r²SCAN run on BaAg4Ge2 (Cmmm) finished: per-atom electron population of the occupied Ge(4p) states = 3.4, occupied Ge 4p band center relative to the Fermi level = -2.66 eV
r²SCAN run on YMgSi2 (Pnma) finished: per-atom electron population of the occupied Y(4d) states = 2.4, occupied Y 4d band center relative to the Fermi level = -2.71 eV, per-atom electron population of the occupied Si(3p) states = 3.3, occupied Si 3p band center relative to the Fermi level = -3.82 eV
r²SCAN run on W2Rh5Pt (Amm2) finished: per-atom electron population of the occupied W(5d) states = 4.7, occupied W 5d band center relative to the Fermi level = -3.66 eV, per-atom electron population of the occupied Rh(4d) states = 8.2, occupied Rh 4d band center relative to the Fermi level = -3.40 eV, per-atom electron population of the occupied Pt(5d) states = 8.8, occupied Pt 5d band center relative to the Fermi level = -4.59 eV
r²SCAN run on ScMn2Pt9 (P4/mmm) finished: per-atom electron population of the occupied Sc(3d) states = 1.9, occupied Sc 3d band center relative to the Fermi level = -3.20 eV, per-atom electron population of the occupied Mn(3d) states = 5.5, occupied Mn 3d band center relative to the Fermi level = -2.90 eV, per-atom electron population of the occupied Pt(5d) states = 9.0, occupied Pt 5d band center relative to the Fermi level = -3.45 eV
r²SCAN+rVV10 run on Rb2AuI (R-3m) finished: per-atom electron population of the occupied Rb(4p) states = 6.0, occupied Rb 4p band centre relative to the VBM = -9.76 eV, per-atom electron population of the occupied Au(5d) states = 10, occupied Au 5d band centre relative to the VBM = -1.01 eV, per-atom electron population of the occupied I(5p) states = 5.7, occupied I 5p band centre relative to the VBM = -0.86 eV
r²SCAN+rVV10 run on Cs2Sn2Se2S (C2/m) finished: per-atom electron population of the occupied Cs(5p) states = 6.0, occupied Cs 5p band centre relative to the VBM = -9.35 eV, per-atom electron population of the occupied Sn(5s) states = 1.7, occupied Sn 5s band centre relative to the VBM = -6.62 eV, per-atom electron population of the occupied Sn(5p) states = 2.0, per-atom electron population of the occupied Se(4p) states = 4.8
r²SCAN+rVV10 run on wurtzite-stannite Ag2HgSnSe4 finished: per-atom electron population of the occupied Ag(4d) states = 9.8, occupied Ag 4d band center relative to the Fermi level = -3.48 eV, per-atom electron population of the occupied Hg(5d) states = 10, occupied Hg 5d band center relative to the Fermi level = -6.93 eV, per-atom electron population of the occupied Sn(5s) states = 1.3, occupied Sn 5s band center relative to the Fermi level = -8.52 eV
r²SCAN run on TiCu5Ga2 (P4/mmm) finished: per-atom electron population of the occupied Ti(3d) states = 3.0, occupied Ti 3d band center relative to the Fermi level = -2.15 eV, per-atom electron population of the occupied Cu(3d) states = 9.7, occupied Cu 3d band center relative to the Fermi level = -3.58 eV, per-atom electron population of the occupied Ga(4s) states = 1.3, occupied Ga 4s band center relative to the Fermi level = -7.48 eV
r²SCAN run on Y3Ni2In3 (P-62m) finished: per-atom electron population of the occupied In(5p) states = 2.3, occupied In 5p band center relative to the Fermi level = -2.29 eV
r²SCAN+U run on Cr(SO4)2 (P1) finished: per-atom electron population of the occupied Cr(3d) states = 4.0, occupied Cr 3d band centre relative to the VBM = -3.11 eV, per-atom electron population of the occupied S(3p) states = 1.2, occupied S 3p band centre relative to the VBM = -6.39 eV, per-atom electron population of the occupied O(2p) states = 4.8, occupied O 2p band centre relative to the VBM = -3.29 eV
r²SCAN run on VFeNiRh (Pmmm) finished: per-atom electron population of the occupied V(3d) states = 3.9, occupied V 3d band center relative to the Fermi level = -2.45 eV, per-atom electron population of the occupied Fe(3d) states = 6.6, occupied Fe 3d band center relative to the Fermi level = -3.22 eV, per-atom electron population of the occupied Ni(3d) states = 8.8, occupied Ni 3d band center relative to the Fermi level = -2.19 eV
r²SCAN run on FeGeOS (P2_12_12_1) finished: per-atom electron population of the occupied Fe(3d) states = 6.4, occupied Fe 3d band centre relative to the VBM = -3.18 eV, per-atom electron population of the occupied Ge(4s) states = 1.4, occupied Ge 4s band centre relative to the VBM = -7.45 eV, per-atom electron population of the occupied Ge(4p) states = 1.6, occupied Ge 4p band centre relative to the VBM = -4.60 eV